DFT-HSE06 run on MgZnO2 [Pmn21], -0.8% uniaxial strain along [001] finished: calculated band gap = 3.36 eV; vs lab value: Mg0.5Zn0.5O (alloy): band gap 4.5 eV (film)